Calculated properties

With rev-vdW-DF2, we obtain for L12 NbZn3 a shortest Nb-Zn distance of 2.770 Å and a shortest Zn-Zn distance of 2.770 Å.